Relaxed structures from a DFT study of these cases:
- the reaction Pd* + Cl* + H(Me2amd)(g) → Pd(Me2amd)* + HCl(g) (Me2amd = N,N'-dimethylacetamidinate) at a top Pd atom (originally bonded to 4 Cl) on α-PdCl2(110)
- the reaction Pd(Me2amd)* + Cl* → Pd vacancy + PdCl(Me2amd)(g) (Me2amd = N,N'-dimethylacetamidinate) at a top Pd atom (originally bonded to 4 Cl) on α-PdCl2(110)
- the reaction Pd* + 2 Cl* → Pd vacancy + PdCl2(g) at a top Pd atom (originally bonded to 4 Cl) on α-PdCl2(110)
- the reaction Pd* + 2 Cl* + H(Me2amd)(g) → Pd vacancy + PdCl(Me2amd)(g) + HCl(g) (Me2amd = N,N'-dimethylacetamidinate) at a top Pd atom (originally bonded to 4 Cl) on α-PdCl2(110)
- the vacancy left by removing a top Pd atom (originally bonded to 4 Cl) and 2 Cl on α-PdCl2(110)
- the etch reaction PdCl2(s) + H(Me2amd)(g) → PdCl(Me2amd)(g) + HCl(g) (Me2amd = N,N'-dimethylacetamidinate) of bulk PdCl2 (Pnnm)
- a top Pd atom (originally bonded to 4 Cl) carrying 1 Me2amd (the surface has 1 Cl fewer; Me2amd = N,N'-dimethylacetamidinate) on α-PdCl2(110)

They can include metastable forms and reference structures, such as a clean host or a free molecule. Learned potentials proposed many of the starting structures, and made any amorphous part.

A slab (C4Cl47H9N2Pd24), relaxed in r2SCAN+rVV10 with the first 20 atoms held:
86
Lattice="13.2985 0 0 6.4494 11.6299 0 0 0 30" pbc="T T F"
Cl 9.604 1.729 6
Cl 7.892 4.637 6
Cl 6.179 7.544 6
Cl 17.766 10.452 6
Cl 6.134 1.641 6.928
Cl 4.422 4.548 6.93
Cl 16.008 7.456 6.928
Cl 14.296 10.364 6.93
Pd 11.44 0.853 7.105
Pd 3.921 2.296 7.088
Pd 9.727 3.76 7.105
Pd 15.507 5.203 7.088
Pd 8.015 6.668 7.105
Pd 13.795 8.111 7.088
Pd 6.303 9.575 7.104
Pd 12.083 11.018 7.088
Cl 3.413 0.039 7.16
Cl 1.701 2.946 7.162
Cl 13.287 5.854 7.16
Cl 11.575 8.761 7.162
Cl 11.588 2.9 8.174
Cl 9.878 5.804 8.173
Cl 8.178 8.721 8.152
Cl 6.465 11.628 8.155
Cl 5.131 6.94 9.446
Cl 8.52 1.082 9.487
Cl 6.797 3.999 9.49
Cl 16.726 9.826 9.451
Cl 5.083 1.02 10.426
Cl 3.367 3.929 10.387
Cl 13.245 9.736 10.367
Cl 14.966 6.838 10.52
Pd 10.384 0.22 10.56
Pd 2.869 1.676 10.589
Pd 8.639 3.119 10.58
Pd 14.463 4.585 10.65
Pd 6.951 6.051 10.557
Pd 12.751 7.493 10.645
Pd 5.275 8.969 10.55
Pd 11.033 10.394 10.579
Cl 10.532 8.139 10.727
Cl 13.954 2.332 10.751
Cl 8.823 11.053 10.773
Cl 12.259 5.245 10.915
Cl 7.124 8.094 11.643
Cl 10.477 2.235 11.686
Cl 8.755 5.154 11.686
Cl 18.699 11.007 11.651
Cl 4.155 6.324 12.821
Cl 15.716 9.238 12.821
Cl 7.44 0.457 12.931
Cl 5.732 3.352 12.947
H 10.889 4.473 13.227
Cl 2.442 3.376 13.929
Cl 12.303 9.228 13.857
Cl 4.089 0.451 13.997
Pd 17.461 8.301 14.016
Pd 1.891 1.147 14.15
Pd 5.79 5.345 14.112
Pd 10.089 9.814 14.125
Pd 15.648 11.149 14.102
Pd 7.391 2.374 14.207
C 10.719 4.353 14.293
Cl 9.717 7.533 14.349
Cl 13.01 1.926 14.391
Pd 12.019 6.963 14.421
Cl 7.867 10.5 14.398
H 10.682 3.288 14.528
Pd 13.605 4.222 14.472
Cl 14.299 6.445 14.455
H 9.761 4.806 14.559
N 11.807 5.026 15.001
Cl 5.893 7.364 15.239
Cl 17.455 10.264 15.246
Cl 9.017 1.351 15.508
Cl 7.3 4.286 15.524
C 11.706 4.989 16.441
H 11.611 2.843 16.523
H 10.126 3.66 16.995
N 12.037 6.06 17.032
C 11.217 3.711 17.05
H 11.511 3.648 18.095
C 11.989 6.168 18.47
H 11.829 7.213 18.731
H 11.211 5.564 18.947
H 12.958 5.877 18.889

A slab (C4Cl47H9N2Pd24), relaxed in r2SCAN+rVV10 with the first 20 atoms held:
86
Lattice="13.2985 0 0 6.4494 11.6299 0 0 0 30" pbc="T T F"
Cl 9.604 1.729 6
Cl 7.892 4.637 6
Cl 6.179 7.544 6
Cl 17.766 10.452 6
Cl 6.134 1.641 6.928
Cl 4.422 4.548 6.93
Cl 16.008 7.456 6.928
Cl 14.296 10.364 6.93
Pd 11.44 0.853 7.105
Pd 3.921 2.296 7.088
Pd 9.727 3.76 7.105
Pd 15.507 5.203 7.088
Pd 8.015 6.668 7.105
Pd 13.795 8.111 7.088
Pd 6.303 9.575 7.104
Pd 12.083 11.018 7.088
Cl 3.413 0.039 7.16
Cl 1.701 2.946 7.162
Cl 13.287 5.854 7.16
Cl 11.575 8.761 7.162
Cl 9.902 5.82 8.137
Cl 8.19 8.729 8.136
Cl 11.586 2.893 8.179
Cl 6.444 11.619 8.182
Cl 6.866 4.023 9.413
Cl 5.148 6.946 9.408
Cl 8.496 1.078 9.52
Cl 16.65 9.792 9.53
Cl 5.082 1.023 10.408
Cl 14.957 6.832 10.41
Cl 3.383 3.936 10.462
Pd 7.007 6.073 10.485
Cl 13.244 9.744 10.473
Pd 10.333 0.2 10.62
Pd 2.875 1.68 10.612
Pd 8.679 3.138 10.555
Pd 14.462 4.584 10.616
Pd 12.745 7.488 10.602
Pd 5.247 8.956 10.558
Pd 11.03 10.4 10.599
Cl 12.25 5.232 10.736
Cl 8.816 11.062 10.733
Cl 10.536 8.148 10.768
Cl 13.975 2.339 10.919
Cl 8.854 5.209 11.578
Cl 7.149 8.11 11.574
Cl 10.468 2.23 11.719
Cl 18.612 10.955 11.732
Cl 5.916 3.448 12.764
Cl 4.191 6.386 12.758
Cl 7.375 0.417 13.02
Cl 15.522 9.118 13.04
H 2.614 3.632 13.151
Pd 5.951 5.447 13.937
Cl 3.826 0.441 14.136
Pd 7.552 2.468 14.066
Cl 11.054 4.565 14.11
Pd 11.629 6.795 14.137
Pd 17.411 8.285 14.072
Pd 9.886 9.77 14.13
Cl 7.66 10.364 14.119
C 2.847 3.657 14.213
Cl 13.822 6.019 14.166
Cl 9.428 7.507 14.222
Cl 12.121 9.085 14.181
Pd 15.594 11.123 14.186
H 3.799 3.148 14.372
Pd 1.558 1.038 14.495
Pd 13.227 3.748 14.501
H 2.945 4.699 14.53
Cl 12.593 1.513 14.724
N 1.77 3.015 14.964
Cl 7.657 4.499 15.176
Cl 5.958 7.406 15.163
Cl 9.166 1.475 15.387
Cl 17.312 10.166 15.41
H 3.842 2.052 16.31
C 1.96 3.091 16.396
H 3.962 3.733 16.83
C 3.351 2.828 16.897
N 14.227 3.391 17.064
H 3.328 2.509 17.936
C 14.256 3.512 18.5
H 13.608 4.341 18.785
H 13.826 2.608 18.94
H 15.247 3.676 18.934

A slab (C4Cl47H9N2Pd24), relaxed in r2SCAN+rVV10 with the first 20 atoms held:
86
Lattice="13.2985 0 0 6.4494 11.6299 0 0 0 30" pbc="T T F"
Cl 9.604 1.729 6
Cl 7.892 4.637 6
Cl 6.179 7.544 6
Cl 17.766 10.452 6
Cl 6.134 1.641 6.928
Cl 4.422 4.548 6.93
Cl 16.008 7.456 6.928
Cl 14.296 10.364 6.93
Pd 11.44 0.853 7.105
Pd 3.921 2.296 7.088
Pd 9.727 3.76 7.105
Pd 15.507 5.203 7.088
Pd 8.015 6.668 7.105
Pd 13.795 8.111 7.088
Pd 6.303 9.575 7.104
Pd 12.083 11.018 7.088
Cl 3.413 0.039 7.16
Cl 1.701 2.946 7.162
Cl 13.287 5.854 7.16
Cl 11.575 8.761 7.162
Cl 0.01 0 8.158
Cl 11.601 2.901 8.158
Cl 9.878 5.808 8.165
Cl 8.168 8.713 8.164
Cl 8.539 1.117 9.508
Cl 16.712 9.817 9.511
Cl 6.823 4.015 9.555
Cl 5.121 6.913 9.552
Cl 5.105 1.044 10.333
Cl 14.985 6.849 10.33
Pd 12.773 7.508 10.537
Cl 13.279 9.768 10.488
Pd 11.057 10.42 10.539
Pd 10.406 0.244 10.568
Pd 2.902 1.702 10.636
Pd 8.698 3.153 10.6
Pd 14.491 4.605 10.635
Cl 12.269 5.25 10.593
Pd 6.984 6.06 10.626
Pd 5.274 8.97 10.599
Cl 8.839 11.075 10.597
Cl 3.412 3.957 10.655
Cl 10.561 8.166 10.744
Cl 14.016 2.37 11.009
Cl 10.573 2.283 11.643
Cl 18.718 11.03 11.646
Cl 8.848 5.191 11.695
Cl 7.131 8.114 11.691
Cl 7.517 0.505 12.999
Cl 15.678 9.221 13.004
Cl 5.759 3.383 13.074
Cl 4.052 6.293 13.067
Cl 4.1 0.412 13.708
Cl 13.943 6.281 13.7
Pd 11.737 6.841 14.012
Cl 12.176 9.121 14.017
Pd 9.969 9.841 14.014
Pd 15.84 11.277 14.044
Pd 7.667 2.543 14.074
Cl 11.449 4.522 14.107
Pd 5.95 5.452 14.083
Pd 17.538 8.366 14.072
Cl 7.801 10.714 14.11
Cl 9.521 7.556 14.348
Pd 2.211 1.198 14.87
Pd 13.714 4.251 14.867
Cl 9.527 1.678 15.145
Cl 7.786 4.569 15.193
Cl 6.074 7.49 15.186
Cl 17.678 10.41 15.151
Cl 13.563 2.109 15.709
N 3.339 2.543 15.832
N 15.44 4.586 15.826
H 5.378 1.942 16.003
H 15.919 6.658 15.984
C 3.167 3.816 16.156
H 14.281 6.216 16.439
H 4.186 0.736 16.462
C 4.412 1.798 16.502
C 15.317 5.891 16.486
H 5.234 4.008 16.743
H 4.349 5.525 16.729
C 4.274 4.467 16.962
H 15.594 5.838 17.54
H 4.498 2.073 17.554
H 4.082 4.366 18.034

A molecule (C4ClH9N2Pd), relaxed in r2SCAN+rVV10:
17
C4ClH9N2Pd
Pd -1.112 1.902 -0.049
Cl -2.645 2.896 -1.351
N 0.282 0.86 1.037
C 1.622 1.154 1.482
C -0.015 -0.228 0.354
C 0.841 -1.429 0.154
N -1.227 -0.059 -0.204
C -1.63 -0.757 -1.404
H 1.596 2.003 2.161
H 2.289 1.401 0.648
H 2.053 0.306 2.022
H 1.455 -1.306 -0.743
H 0.232 -2.322 0.021
H 1.51 -1.579 1
H -0.957 -0.582 -2.25
H -1.667 -1.832 -1.2
H -2.629 -0.428 -1.677

A molecule (C4ClH9N2Pd, net moment 2 μB), relaxed in r2SCAN+rVV10:
17
C4ClH9N2Pd
Pd 0.896 0.196 -2.263
Cl 0.555 -0.087 -4.467
N 1.182 0.442 -0.294
C 2.182 0.897 0.635
C -0.028 -0.002 0.141
C -0.406 -0.05 1.584
N -0.768 -0.361 -0.87
C -2.105 -0.877 -0.762
H 3.07 1.197 0.084
H 1.831 1.756 1.219
H 2.465 0.109 1.344
H -0.327 0.943 2.031
H -1.422 -0.412 1.719
H 0.275 -0.703 2.134
H -2.795 -0.129 -0.355
H -2.454 -1.152 -1.755
H -2.15 -1.766 -0.124
